Calculated properties

CaLiScIn in F$\bar{4}$3m, cubic by BEEF-vdW -> calculated band gap 0.00 eV